First-principles data

At the DD-RSH-CAM with spin-orbit coupling level, trigonal CsRbSn₂P₂ in P3m1 shows a calculated bandgap difference (lowest direct − fundamental, DD-RSH-CAM) of 0.00 eV.
At the DD-RSH-CAM with spin-orbit coupling level, MgPdTeO6 in P312 shows a calculated bandgap difference (lowest direct − fundamental, DD-RSH-CAM) of 0.28 eV.
At the DD-RSH-CAM with spin-orbit coupling level, monoclinic CsAgHfSe₂S in P2₁/m shows a calculated bandgap difference (lowest direct − fundamental, DD-RSH-CAM) of 0.05 eV.
According to DD-RSH-CAM with spin-orbit coupling, chalcopyrite MgSiSb₂ has a calculated bandgap difference (lowest direct − fundamental, DD-RSH-CAM) of 0.03 eV.